Computed values

[DFT-PBEsol] PdAg15 (P-6m2), neutral Pd self-interstitial, in the silver-rich limit, using a cell of 32 atoms (remark: doubtful): E_form = 3.77 eV
[DFT-PBEsol] gamma-TiAl, Na substituting for Ti, 1 of 16 replaced: average DOS within approximately ±0.4 eV of the Fermi level = 0.889 states/eV per atom